DFT results

1. bare Cu(100), Cl atom (bonded to Mo, and to 2 Cu of the surface) of intact adsorbed MoO2Cl2, coverage 0.99 per nm²: RPBE ΔSCF on r2SCAN+rVV10 geometries (remark: its lab check passed, but had no case like this; at best metastable, as a reacted form is lower) Cl 2p3/2 core-level binding energy (CLBE, Fermi-level reference, aligned to one measured peak) 198.45 eV
2. hydroxylated wurtzite ZnO(0001) with a bridging OH density of 5.6 × 10¹⁴ cm⁻², Cl atom (bonded to Zn of the surface) of reacted AlCl3 (split into AlCl2 (on O and Zn) and Cl (on Zn)), coverage 0.92 per nm²: r2SCAN ΔSCF on r2SCAN+rVV10 geometries (remark: its lab check passed, but had no case like this; the slab has an unscreened polarization field; the slab's own field lowers the top's lines by roughly 0.2 eV against the substrate's; other products may be lower) E_B(Cl 2p3/2) (adsorbate-free surface E_vac = 0, calibrated to one experimental line) 201.52 eV
3. AlN(0001) surface with three F atoms per four surface Al atoms, Cl atom (bonded to Al, and to Al of the surface) of intact adsorbed AlMe2Cl, coverage 1.00 per nm²: HSE06 ΔSCF on r2SCAN+rVV10 geometries (remark: its lab check passed, but had no case like this; the slab has an unscreened polarization field; the slab's own field lowers the top's lines by roughly 0.55 eV against the substrate's; at best metastable, as a reacted form is lower; a bond of the surface opens) E_B(Cl 2p3/2) (adsorbate-free surface E_vac = 0, calibrated to one experimental line) 206.24 eV
4. bare Ir(111) surface, Cl atom (bonded to W, and to Ir of the surface; Cl-W 2.55 Å, Cl-surface Ir 2.40 Å; one of 2 alike) of intact adsorbed WCl5, coverage 0.98 per nm²: r2SCAN ΔSCF on r2SCAN+rVV10 geometries (remark: its lab check passed, but had no case like this) Cl 2p3/2 core-level binding energy (CLBE, Fermi-level reference, aligned to one measured peak) 198.08 eV
5. bare Rh(111) surface, Cl atom (bonded to 3 Rh of the surface) of the adsorbed product of the step WCl5 → WCl4* + Cl*, coverage 1.01 per nm²: r2SCAN ΔSCF on r2SCAN+rVV10 geometries (remark: its lab check passed, but had no case like this; the product may have lower forms) Cl 2p3/2 core-level binding energy (CLBE, Fermi-level reference, aligned to one measured peak) 198.54 eV
6. bare Ta(110), Cl atom (in ClW; bonded to W) of reacted WCl5 (split into ClW (on Ta) and 4 × Cl (on Ta)), coverage 0.81 per nm²: RPBE ΔSCF on r2SCAN+rVV10 geometries (remark: its lab check passed, but had no case like this; other products may be lower) Cl 2p3/2 core-level binding energy (CLBE, Fermi-level reference, aligned to one measured peak) 198.29 eV
7. bare m-HfO2(-111) surface, Cl atom (bonded to Si, and to Hf of the surface; Cl-Si 2.15 Å, Cl-surface Hf 2.83 Å) of intact adsorbed Si2Cl6, coverage 0.76 per nm²: r2SCAN ΔSCF on r2SCAN+rVV10 geometries (remark: its lab check passed, but had no case like this; at best metastable, as a reacted form is lower) E_B(Cl 2p3/2) (adsorbate-free surface E_vac = 0, calibrated to one experimental line) 205.11 eV
8. SiO2 on Si0.75Ge0.25(110) biaxially strained to the Si lattice constant, added Cl atom (bonded to 1 Si at 2.03 Å; 2.4 Å into the amorphous SiO2 from the interface) at a Si dangling bond (backed by two O and one Si) with added Cl (charge 0; 1.8 Å into the amorphous SiO2 from the interface) in a stack: HSE06 ΔSCF (remark: atoms' shifts narrowly missed their lab check; one small model of the interface) Cl 2p3/2 BE referenced to the Si0.75Ge0.25 VBM (calibrated to a single experimental peak) 199.00 eV
9. OH-terminated α-cristobalite SiO2(101) bearing 4.9 single Si–OH groups per square nanometer, Cl atom (in CH3Cl3W; bonded to W; accepting an H bond from O; one of 3 alike) of the adsorbed product of the step O-WCl4* + AlMe3 → O-WMeCl3* + AlMe2Cl (earlier: WCl5 binds at O-H and loses Cl as HCl), coverage 0.61 per nm²: PBEsol ΔSCF on r2SCAN+rVV10 geometries (remark: its lab check passed, but had no case like this; the product may have lower forms) E_B(Cl 2p3/2) (adsorbate-free surface E_vac = 0, calibrated to one experimental line) 204.46 eV
10. Ru(0001) with a quarter monolayer of atomic oxygen adsorbed at hcp hollows in a (2×2) arrangement, Cl atom (bonded to Ga; one of 2 alike) of intact adsorbed GaCl3, coverage 0.99 per nm²: PBEsol ΔSCF on r2SCAN+rVV10 geometries (remark: its lab check passed, but had no case like this; at best metastable, as a reacted form is lower) Cl 2p3/2 core-level binding energy (CLBE, Fermi-level reference, aligned to one measured peak) 198.68 eV
11. (110) surface of GaAs with one OH group bound to each outermost gallium atom and one hydrogen atom to each outermost arsenic atom, Cl atom (in Cl5Si2; bonded to Si; one of 5 alike) of the adsorbed product of the step O-H* + Si2Cl6 → O-Si(SiCl3)Cl2* + HCl (SiCl3 = trichlorosilyl), coverage 0.74 per nm²: PBEsol ΔSCF on r2SCAN+rVV10 geometries (remark: its lab check passed, but had no case like this; the surface is metastable, as it has a lower form; the product may have lower forms) E_B(Cl 2p3/2) (adsorbate-free surface E_vac = 0, calibrated to one experimental line) 205.21 eV
12. adsorbate-free 4H-SiC(11-20) surface, Cl atom (bonded to Hf, and to Si of the surface; one of 2 alike) of intact adsorbed HfCl4, coverage 0.93 per nm²: r2SCAN ΔSCF on r2SCAN+rVV10 geometries (remark: its lab check passed, but had no case like this) E_B(Cl 2p3/2) (adsorbate-free surface E_vac = 0, calibrated to one experimental line) 205.29 eV
13. bare NiSi(010), in the setting Pnma, whose b is the shortest axis, Cl atom (bonded to Si) of intact adsorbed SiCl2, coverage 0.89 per nm²: PBEsol ΔSCF on r2SCAN+rVV10 geometries (remark: its lab check passed, but had no case like this; the thin slab distorts; the surface is metastable, as it has a lower form; at best metastable, as a reacted form is lower) Cl 2p3/2 core-level binding energy (CLBE, Fermi-level reference, aligned to one measured peak) 199.13 eV
14. bare Al(111) surface, Cl atom (in BCl2; bonded to B, and to Al of the surface) of the adsorbed product of the step BCl3 → BCl2* + Cl*, coverage 0.91 per nm²: PBEsol ΔSCF on r2SCAN+rVV10 geometries (remark: its lab check passed, but had no case like this; the product may have lower forms) Cl 2p3/2 core-level binding energy (CLBE, Fermi-level reference, aligned to one measured peak) 199.51 eV